Simulation summary

Sc3NiIn in P6_3/mmc, hexagonal
functional: r2SCAN
ρλ product along the least favorable axis: 41.7 ×10⁻¹⁶ Ω m²

Ti4PdAu in P4/mmm
functional: r2SCAN
ρλ product along the least favorable axis: 20.6 ×10⁻¹⁶ Ω m²

Ru3GaGe2 in P4/mmm, tetragonal
functional: r2SCAN
ρλ product along the least favorable axis: 14.0 ×10⁻¹⁶ Ω m²

Ti3WRh2 in P4/mmm, tetragonal
functional: r2SCAN
ρλ product along the least favorable axis: 22.6 ×10⁻¹⁶ Ω m²

Hf2PtZn in Amm2, orthorhombic
functional: r2SCAN
ρλ product along the least favorable axis: 16.8 ×10⁻¹⁶ Ω m²

Hf2TiNi2Pd2As4 in Pm, monoclinic
functional: r2SCAN
ρλ product along the least favorable axis: 177 ×10⁻¹⁶ Ω m²

VSiP in C2/m, monoclinic
functional: r2SCAN
ρλ product along the least favorable axis: 43.8 ×10⁻¹⁶ Ω m²

MgPtZn2 in Pnma, orthorhombic
functional: r2SCAN
ρλ product along the least favorable axis: 15.3 ×10⁻¹⁶ Ω m²

LaRh2Al3 in P6/mmm
functional: r2SCAN
ρλ product along the least favorable axis: 19.7 ×10⁻¹⁶ Ω m²
degree of transport spin polarisation: 8 %

ZrFeIr4Zn2 in P4/mmm, tetragonal
functional: r2SCAN
ρλ product along the least favorable axis: 25.8 ×10⁻¹⁶ Ω m²
degree of transport spin polarisation: 52 %

CaPd2Ga2 in I4/mmm, tetragonal
functional: r2SCAN
ρλ product along the least favorable axis: 14.7 ×10⁻¹⁶ Ω m²

Pr2Ru3Ge5 in Ibam, orthorhombic
functional: r2SCAN
ρλ product along the least favorable axis: 156 ×10⁻¹⁶ Ω m²